Calculated properties

Calculations on an In-on-P antisite (In_P) in ZB InP (charge +2, spin 1, about C3v symmetry, nucleus: P with 4 In at 2.52 to 2.57 Å, 4.3 Å from the atom with the most spin, mean of 6 alike) with HSE06 (remark: the ground state is unsure) yield an integrated spin magnetization in the atom's Voronoi volume of 0.060 electrons, a site-projected net spin of s character (PAW sphere) of 0.003 electrons, a p contribution to the site's PAW-sphere spin magnetisation of 0.032 electrons and a d-orbital spin population in the atom's PAW sphere of 0.001 electrons.
With ωB97M-V/SMD//B3LYP-D4, we obtain for the breaking of the Si-O bond in a cluster model of SiO2, Si(OSiH3)F2-OSiH3, on reaction with H3PO4 in the aqueous phase (1 extra explicit H2O, etchant concentration 1 mol/L, stepwise via adduct) (remark: this method missed its lab check) a gas-phase electronic energy term in the Gibbs free energy barrier ΔG‡ at 25 °C of -8.1 kJ mol⁻¹, a continuum solvation correction ΔΔG_solv to the free-energy barrier at 25 °C of 4.9 kJ mol⁻¹, a ZPE contribution to ΔG‡ at 25 °C of -2.3 kJ mol⁻¹, a thermal enthalpy term in the activation free energy at 25 °C of -3.6 kJ mol⁻¹ and an entropy term (-TΔS) of the free energy barrier at 25 °C of 64.6 kJ mol⁻¹.
Calculations on Ge substituting for Cu at the (112)[1-10] symmetric tilt grain boundary in θ-CuAl2 (most stable site, one solute atom per 0.83 nm²) with r²SCAN yield a closest Ge-Cu separation at the solute atom of 2.45 Å, a closest Ge-Al separation at the solute atom of 2.56 Å, a Ge solute charge from Bader analysis of -1.50 e and an atomic volume of the Ge solute (Voronoi) of 15.4 Å3.
Calculations on one Hf atom on free-standing monolayer 1H-WSe2 with two neighbouring Se vacancies in the upper face with RPBE on r2SCAN+rVV10 geometries (remark: the same calculation in r2SCAN+rVV10 missed its lab check) yield a binding strength at the deepest site, measured from the isolated atom (positive if bound) of 5.60 eV, a penetration transition-state energy vs. free atom of -1.38 eV, an energy at the most stable site relative to an adatom on the pristine sheet of -4.61 eV and an energy change from an adatom on the pristine sheet to the transition state for crossing the sheet of -0.40 eV.
Calculations on Si diffusion along the Σ19 (116)[1-10] symmetric tilt grain boundary in bcc W with GGA-PBEsol (remark: the same calculation in r2SCAN missed its lab check) yield a solute segregation energy from the preferred site in bulk tungsten (negative for binding) of -2.06 eV.
With HISS, we obtain for (Si2O)≡As in place of (Si2O)≡Si• near the HfO2/Si(001) interface (in the silicon layer, 0.6 Å away from interface 2 with HfO2, bottom (001) face) (remark: one site in one model; shallow levels aren't counted) a stable defect charge state q from VBM to CBM of Si of 0.00 e.
Calculations on the Nb-Si pair (Nb_Zr–Si_Zr) in monoclinic ZrO2 in #14 (charge -1, spin 1, about C1 symmetry, nucleus: Zr with 7 O at 2.07 to 2.26 Å, 3.45 Å from the atom with the most spin) with HSE06 (remark: not checked against measurements) yield a C_Q(⁹¹Zr) of -19.3 MHz and an asymmetry parameter η of 0.48.
Calculations on interstitial carbon near the 4H-SiC(0001)/Al2O3 interface (1.0 Å into the amorphous Al2O3 from interface 1, the Si face, (0001), of 4H-SiC against Al2O3, bonded to 1 O + 1 Si at charge +2, bonded to 1 Al + 1 H + 1 O + 1 Si at charge -2) with TASK (remark: one site in one model; includes a wider rearrangement of the stack; the defect moves or rebonds away from this site; the same calculation in HSE06 missed its lab check) yield an effective correlation energy U_eff at charge state 0 of 0.33 eV.
With G0W0@ωB97X-D3(BJ)//ωB97X-D3(BJ), we obtain for gaseous IrCp(CNMe) (name: (cyclopentadienyl)(methyl isocyanide)iridium) (remark: not checked against measurements; a ground state's spin is unsure) a negative of the energy of occupied level 19 relative to vacuum, counted from the highest, degenerate levels grouped of 18.3 eV, a negative of the energy of occupied level 20 relative to vacuum, counted from the highest, degenerate levels grouped of 22.4 eV, a negative of the energy of occupied level 21 relative to vacuum, counted from the highest, degenerate levels grouped of 24.6 eV, a negative of the energy of occupied level 22 relative to vacuum, counted from the highest, degenerate levels grouped of 26.9 eV and a negative of the energy of occupied level 23 relative to vacuum, counted from the highest, degenerate levels grouped of 29.3 eV.
With rev-vdW-DF2, we obtain for the band of the Mo-C stretch of CH3 bonded to Mo and Si (mixed with the skeletal bend at Si bonded to three C and three Mo; one mode per cell) at the reacting site after the step SiHMe3 → SiMe3* + H* on clean Mo(110) surface (1.1 nm² surface cell) (remark: the product may have lower forms) an average interatomic distance in the bonds that stretch of 2.628 Å.
Calculations on the Al-Y pair (Al_La–Y_La) in A-type La2O3 (charge -1, spin 1/2, about Cs symmetry, nucleus: O with 1 Y at 2.20 Å and 3 La at 2.34 to 2.43 Å, 2.2 Å from the atom with the most spin, mean of 2 alike) with r2SCAN on HSE06 geometries (remark: in a test radical the isotropic part was over 25% off the all-electron value) yield a Fermi contact hyperfine coupling a_iso of ¹⁷O of -5.61 MHz and an anisotropic ¹⁷O hyperfine coupling constant b (A∥ = a + 2b) of -4.41 MHz.
Calculations on an unsupported nanowire of diameter 0.75 nm with its axis along [100], made of Os2Al3 in #139 (modeled as a periodic Al6Os4 cell of 10 atoms) with PBEsol on rescaled r2SCAN geometries (remark: functionals differ widely on its moments) yield a N(E_F) of 1.03 states/(eV atom).
With rev-vdW-DF2, we obtain for the band of the Si-O stretch of O bonded to three Al and Si (mixed with the symmetric Al-O stretch of O bonded to three Al and Si; one mode per cell) at the reacting site after the step SiMe3(NMe2) → SiMe3* + NMe2* on bare (0001) surface of α-Al2O3 (1.4 nm² surface cell) (remark: other bonds also changed, which the equation doesn't show; the product may have lower forms) an average interatomic distance in the bonds that stretch of 1.790 Å.
Calculations on the reaction F(g) → F(surface) on bare Nb(110) following fluorine adsorption, 19.6 × 10¹⁴ cm⁻² F added (0.92 nm² supercell) with r2SCAN+rVV10 (remark: this method missed its lab check; a rebuilt layer, which a real surface needn't reach) yield an average reaction energy from zero to this coverage of -5.52 eV.
With r²SCAN, we obtain for B at a vacancy trap on the C sublattice of Ta2C in #164 (boron with 6 Ta in its first coordination shell) a closest B-Ta contact of 2.22 Å and a distance from B to the nearest ideal C lattice site (vacant) of 0.00 Å.
With rev-vdW-DF2, we obtain for the band of the symmetric Si-C stretch of CH3 bonded to Si (mixed with the symmetric Si-O stretch of O bonded to two Si; one mode per cell) at the reacting site after the step O-H* + SiMe3(NMe2) → O-SiMe3* + HNMe2 on silicon (111) surface terminated with one OH group per outermost atom (1.2 nm² surface cell) (remark: an idealized termination; the product may have lower forms) an average interatomic distance in the bonds that stretch of 1.874 Å.
Calculations on RuCp2 adsorbed on β-Si3N4(10-10) with 4.5 NH2 and 4.5 NH per nm² (molecular adsorption, coverage 0.76 nm⁻²) with RPBE-D3//r2SCAN+rVV10 (remark: not checked against measurements) yield an adsorption energy, defined as E(adsorbate/surface) − E(surface) − E(free adsorbate) of -0.88 eV.
With r2SCAN+rVV10, we obtain for the band of the bend of OH bonded to Si (one mode per cell) at the reacting site before the step O-HfCl(OH)2* + H2O → O-Hf(OH)3* + HCl (earlier: HfCl4 binds at O-H and loses Cl as HCl, then H2O replaces the grafted group's Cl with OH, releasing HCl (twice)) on SiO2(101) (α-cristobalite, 4.9 single silanols/nm²) (1.6 nm² surface cell) (remark: not checked against measurements) an IR intensity per cell with the field normal to the surface of 83 km/mol.
With harmonic transition-state theory on RPBE//rev-vdW-DF2, we obtain for the reaction H2* → 2 H* on Ir(211) precovered with 14.6 F per nm² (1.09 nm² cell) (remark: the layer has a lower arrangement that the search missed; the layer rearranges into a higher form than its reference, and a lower one may exist; getting through the layer probably has a higher barrier) a log10 of the forward rate constant in s⁻¹ at 200 °C of 3.1, a log10 of the forward rate constant in s⁻¹ at 300 °C of 4.2, a log10 of the forward rate constant in s⁻¹ at 400 °C of 5.0 and a log10 of the reactive sticking coefficient at 300 °C, neglecting site blocking by the layer of -7.8.
With rev-vdW-DF2, we obtain for the reaction Rh(EtCp)(chd)* → Rh(EtCp)* + chd* on Rh(111) precovered with 7.6 O per nm² (1.57 nm² cell, chd: 1,3-cyclohexadiene) (remark: this method missed its lab check on clean surfaces' barriers; the layer has a lower arrangement that the search missed; counts from the reactant's rearranged layer; the top may be too high, as its layer is in a higher form than the reactant's; the search may have missed a lower arrangement of the layer; DFT didn't follow the whole path; it binds differently on the clean surface) a difference in gas-referenced transition-state energy between the covered and clean surfaces (covered − clean) of -0.97 eV.
With rev-vdW-DF2//r2SCAN+rVV10, we obtain for the reaction Hf(OCH3)* + 3 F* → Hf vacancy + HfF3(OCH3)(g) at a top Hf atom (originally bonded to 6 F) on HfF4 (-111) (1.78 nm² supercell) (remark: not checked against measurements) an energy to desorb the etch product of 2.66 eV.
Calculations on the reaction SiCl2* → SiCl* + Cl* on Ni/Si-terminated NiSi(111) precovered with 3.5 Cl per nm² (1.16 nm² cell) with RPBE//rev-vdW-DF2 (remark: the saddle has no imaginary mode on a rigid slab; the surface itself rearranges; any barrier to entering the layer is left out) yield a saddle-point energy with respect to the gaseous reactant of -0.59 eV.
Calculations on the vacancy-H pair (Vac_Hf–H_i) in HfO2 in #29 (charge -1, C1 symmetry, local vibrational mode: the highest of 3, mainly a stretch of O-H) with r²SCAN yield a mode kinetic energy fraction on the defect H of 0.94 and a mode kinetic energy fraction on O at 0.98 Å from the defect's H of 0.06.
With binary-encounter-Bethe (BEB) theory on G0W0 levels//ωB97X-D3(BJ), we obtain for gaseous Ir(OH) (name: hydroxoiridium) (remark: not checked against measurements) a total ionisation cross section σ_ion for 70 eV electrons of 9.65 Å², a total ionisation cross section σ_ion for 100 eV electrons of 9.38 Å², a total ionisation cross section σ_ion for 200 eV electrons of 7.57 Å², a total ionisation cross section σ_ion for 500 eV electrons of 4.54 Å² and a total ionisation cross section σ_ion for 1000 eV electrons of 2.77 Å².